Simulation summary

WMo2TaTe8 [Pm] (in the WMo2VTe8 lattice) was studied in rSCAN, where its mean density of states in a window of roughly ±0.4 eV centred on EF equals 0.286 states/eV per atom.

W2PtNi [C2/m] was studied in r2SCAN meta-GGA, where its mean density of states in a window of roughly ±0.2 eV centred on EF equals 0.811 states/eV per atom and its mean Fermi speed equals 4.757 10⁵ m/s.

Co2Ni3Si10 [Immm] (-3% uniaxial strain along [100]) was studied in r2SCAN meta-GGA (remark: doubtful: the average over energy may be far from the value at the Fermi level itself, and can even change the other way), where its mean density of states in a window of roughly ±0.4 eV centred on EF equals 0.144 states/eV per atom.

MnPtTe2 [Imm2] (+1.2% biaxial strain parallel to (001)) was studied in DFT (PBEsol), where its atomic volume equals 21.3 Å^3/atom.

Within PET-OMAD-S (machine-learned potential), Sc3C2I [P-3m1] is found to have a ΔEf of -0.79 eV atom⁻¹.

Within DFT-LDA, B2NAs [P-6m2] is found to have a ΔEf of 0.63 eV atom⁻¹.

ordered Cd0.25Zn0.75O [P-43m] was studied in DFT (PBEsol), where its ΔEf equals -1.34 eV atom⁻¹.

ordered La2S1.5Te1.5 [R3m] was studied in r2SCAN+rVV10, where its electron band mass equals 0.85 m₀.

Mn4Fe8GeSi3 [R3m] was studied in DFT (PBE), where its unit-cell edge length a equals 3.966 Å and its c equals 38.92 Å.

AlPN2 [C2/m] was studied in rev-vdW-DF2, where its ΔEf equals -0.63 eV atom⁻¹.

ReMoS2Se2 [P3m1] was studied in PBE+D3(BJ), where its ΔEf equals -0.54 eV atom⁻¹.

Within DFT-LDA, Al3PAsSb [P3m1] (-1.5% biaxial strain parallel to (0001)) is found to have an atomic volume of 23.2 Å^3/atom.

MgZn5S6 [P3m1] was studied in DFT (PBE), where its calculated energy band gap equals 2.35 eV.

Within MACE-MPA-0 (machine-learned potential), Li2ZnOSe [P4/mmm] is found to have a VRH shear modulus G of 41.45 GPa, a Hill Young's modulus EH of 103.8 GPa, an elastic stiffness coefficient c11 of 111.8 GPa, an elastic stiffness coefficient c12 of 28.91 GPa, an elastic stiffness coefficient c13 of 55.70 GPa and an elastic stiffness coefficient c33 of 138.7 GPa.

Ca2Ge [P63/mmc] was studied in DFT (PBE), where its calculated energy band gap equals 0.00 eV.

Within MACE-MPA-0 (machine-learned potential), CaMg4Ta [P-6m2] is found to have an atomic volume of 24.0 Å^3/atom.